First-principles data

When the reaction Mo(C6H6)2* → Mo(C6H6)* + C6H6* on Si-terminated tetragonal MoSi2(112) precovered with 6.1 Cl per nm² (1.65 nm² cell) is calculated with harmonic transition-state theory on optB88-vdW//rev-vdW-DF2 (remark: the same calculation in rev-vdW-DF2 missed its lab check on clean surfaces' barriers; the surface itself rearranges; includes a transfer of charge that depends on the cell, and is probably overstated; the barrier may be too high, as the path starts above the reactants' lowest state; the layer rearranges into a higher form than its reference, and a lower one may exist; the search may have missed a lower arrangement of the layer; may include a further rebuilding of the surface; only an estimate, as no saddle converged; may be too fast, as any rise to the separated fragments isn't counted), the base-10 logarithm of the forward reaction rate constant in s⁻¹ at 200 °C is -14.3, the base-10 logarithm of the forward reaction rate constant in s⁻¹ at 300 °C is -9.6 and the base-10 logarithm of the forward reaction rate constant in s⁻¹ at 400 °C is -6.3.

We ran HSE06-D3(BJ)//r²SCAN+rVV10 on the reaction Zr(OCH3)2* + 2 F* → Zr vacancy + ZrF2(OCH3)2(g) at a top Zr atom (originally bonded to 6 F) on ZrF$_4$ in the amorphous phase (periodic surface cell, 1.39 nm² in area) (remark: not checked against measurements; one site of one small amorphous model) and found that its desorption energy (E$_{des}$) of the etch product is 3.37 eV.

When the reaction N2H4(g) → NH2* + NH2* (dissociative adsorption; NH2 goes to the Al atom and NH2 to the N atom) at two top atoms that face each other across a trough (bare Al and bare N) on clean (10-10)-oriented AlN surface (simulation box cross-sectional area: 1.23 nm2) is calculated with transition-state theory on HSE06-D3(BJ)//r²SCAN+rVV10 (remark: r2SCAN+rVV10 missed its lab check on barriers), the log10 of the pseudo-first-order rate constant (s⁻¹) for reaction of a free site with the gas at 1 Torr and 1100 °C is 2.0, the log10 of the pseudo-first-order rate constant (s⁻¹) for reaction of a free site with the gas at 1 Torr and 1350 °C is 2.2, the log10 of the pseudo-first-order rate constant (s⁻¹) for reaction of a free site with the gas at 1 Torr and 1600 °C is 2.4, the lg(k/s⁻¹) for passage over the barrier from the adsorbed state at 1100 °C is 4.6, the lg(k/s⁻¹) for passage over the barrier from the adsorbed state at 1350 °C is 6.3 and the lg(k/s⁻¹) for passage over the barrier from the adsorbed state at 1600 °C is 7.5.

When an O atom (bonded to 4 In at 2.12 to 2.23 Å) in amorphous In-Ga-O with In:Ga = 2:1 (quenched, defect-free, sample ID 5) is calculated with LAK on r²SCAN geometries (remark: such values missed their lab check; a learned potential made the glass; the sign means little, as η is near 1), the ¹⁷O quadrupole coupling C_Q (eQV_zz/h) is 1.53 MHz.

When an In atom (with a share of the trapped electrons; neighbours O at 2.11, 2.11 and 2.18 Å; nearest metal Zn at 2.90 Å; 1.37 Å from the defect) at an O vacancy (charge 0; the missing O was bonded to 2 In and 2 Zn; nearest metals In at 1.4 Å, Zn at 1.7 Å, In at 2.6 Å, Zn at 2.7 Å and Zn at 3.0 Å) in amorphous In-Zn-O with In:Zn = 1:1 is calculated with DFT-r2SCAN (remark: a learned potential made the glass; it may ionize in a larger cell), the additional s electron count in the atom's sphere compared with its defect-free value is 0.14.

When the oxidation of the Ge–Ge bond in the Ge model cluster GeH$_2$(GeH$_3$)-GeH$_3$ by aqueous H$_2$O$_2$ (microsolvated by 2 additional waters, 1 mol/L etchant, concerted oxidation) is calculated with ωB97M-V/SMD//B3LYP-D4 (remark: this method missed its lab check), the free energy of the pre-reaction complex with respect to the isolated reactants at 25 °C is 26.4 kJ/mol, the relative Gibbs energy of the TS referenced to separated reactants (2 Ge-O bonds formed, Ge-Ge bond broken, O-O bond broken, 25 °C) is 167.4 kJ/mol and the Gibbs energy ΔG of the post-reactive complex relative to the reactants at infinite separation (25 °C) is -331.5 kJ/mol.

We ran rev-vdW-DF2 on the reaction Si2H6* → 2 SiH3* on Ru/Si-terminated CsCl-type RuSi(110) precovered with 2.1 tmm per nm² (0.97 nm² cell, tmm: trimethylenemethane) (remark: this method missed its lab check on clean surfaces' barriers; an adsorbate has partly split; it may split as it lands) and found that its activation energy from the adsorbed reactant is 0.87 eV.

We ran DD-r²SCAN on Sc on Hf's site next to interstitial H in HfZrO4 (Pc) (net spin 1 μB at charge +1 and 0 μB at charge 0, in a metastable form at charge +1) (remark: the host also self-traps holes; from an extrapolated curve; such barriers missed their lab check, and real ones can be far lower) and found that its classical thermal barrier for hole capture from the 1D configuration-coordinate model, starting charge state 0 is 0.02 eV and its Marcus hole-capture barrier, q = 0 is 0.03 eV.

We ran LAK on r²SCAN geometries on an O atom (bonded to 1 In and 3 Zn; 3.69 Å from the defect) at interstitial H (charge -1; as a hydroxyl; nearest metals Zn at 2.7 Å, In at 2.7 Å, Zn at 2.8 Å, Zn at 3.1 Å and Zn at 3.1 Å) in amorphous In-Zn oxide (In:Zn = 1:2) (remark: such values missed their lab check; a learned potential made the glass; it may ionize in a larger cell; metals trap two of the electrons, and in HSE06 such forms are almost never as stable as charge +1; includes a lasting rearrangement of the glass) and found that its ¹⁷O quadrupole coupling C_Q (eQV_zz/h) is 2.60 MHz.

When ZnO (P6$_3$mc) (wurtzite-type, stretched along [2-1-13] with transverse and shear stresses relaxed to zero) is calculated with DFT-r2SCAN, the true stress at 15% tensile strain is 17.6 GPa, the true stress at 17.5% tensile strain is 19.8 GPa, the true stress at 19% tensile strain is 20.2 GPa, the true stress at 19.6% tensile strain is 20.2 GPa, the true stress at 20% tensile strain is 20.2 GPa and the true stress at 20.3% tensile strain is 20.1 GPa.

We ran PBEsol ΔSCF on r²SCAN+rVV10 geometries on a C atom (bonded to 2 O, and to O and Zr of the surface) of intact adsorbed CO2 on bare monoclinic ZrO2(-111) (coverage 0.75 per nm²) (remark: not checked against measurements; less sure, as electrons probably drifted into a level that the hole pulls down) and found that its C 1s binding energy shift relative to C bonded to 2 O in gas-phase CO$_2$ is -3.02 eV.

We ran DFT-r2SCAN on an O atom (bonded to 1 In and 3 Ga; 2.58 Å from the defect) at an O vacancy holding one H (charge +1; as H on metal; the missing O was bonded to 1 In and 2 Ga; nearest metals Ga at 1.9 Å, Ga at 2.2 Å, In at 2.8 Å, In at 3.4 Å and In at 3.5 Å) in amorphous oxide with a metal composition of In:Ga:Zn = 3:1:1 (remark: such values missed their lab check; a learned potential made the glass) and found that its ¹⁷O quadrupole coupling C_Q (eQV_zz/h) is 2.14 MHz and its EFG asymmetry parameter η is 0.21.

We ran DFT-r2SCAN on a Zn atom (bonded to 5 O; 3.44 Å from the defect) at an O vacancy (charge +2; the missing O was bonded to 1 In and 2 Ga; nearest metals Ga at 2.0 Å, In at 2.6 Å, Zn at 2.8 Å, Ga at 2.8 Å and Ga at 3.2 Å) in amorphous InGaZnO4 of low density (5.24 g/cm³) (remark: not checked against measurements; a learned potential made the glass; includes a lasting rearrangement of the glass; without the cell's charged background, about 0.2 eV higher per unit of positive charge; with the core hole its sign may differ) and found that its initial-state Zn 1s binding energy relative to the average for zinc in the defect-free film is -0.43 eV and its initial-state zinc 1s core-electron binding energy minus that of the same atom without the defect is 0.00 eV.

When the oxidation of the Si–H bond in Si(OH)$_3$-H by ClO⁻ in water (3 extra explicit H2O, [etchant] = 1 M, multistep oxidation pathway) is calculated with r²SCAN-D4/SMD//B3LYP-D4 (remark: this method missed its lab check), the free energy of the pre-reaction complex with respect to the isolated reactants at 25 °C is -1.2 kJ/mol, the Gibbs free energy of the first transition state (Si-O bond formation) relative to the separated reactants at 25 °C is 29.6 kJ/mol, the free energy ΔG of the reaction intermediate referenced to infinitely separated reactants (adduct, 25 °C) is 24.4 kJ/mol, the free energy of the second transition state with respect to the isolated reactants, H–O bond making, Si–H bond breaking and O–Cl bond breaking, 25 °C is 28.8 kJ/mol and the Gibbs energy ΔG of the post-reactive complex relative to the reactants at infinite separation (25 °C) is -426.0 kJ/mol.

We ran RPBE on a vacant Si site on the Si–W-terminated (103) surface of the C11b phase of WSi$_2$ (ideal truncation of the bulk crystal) (remark: the same calculation in r2SCAN missed its lab check on pure metals' adatoms; this ideal face wouldn't be stable in equilibrium) and found that its E$_m$ (∥ [010]) is 0.74 eV and its migration energy perpendicular to [010] is 1.45 eV.

When a single S atom on pristine freestanding graphene is calculated with rev-vdW-DF2 on r²SCAN+rVV10 geometries (remark: r2SCAN+rVV10 missed the one such barrier measured; bonds of the sheet break open; the atom probably desorbs more easily than it passes; partly strain, at r2SCAN+rVV10's lattice constant), the energy barrier from its landing spot through the sheet to the opposite side is 9.20 eV.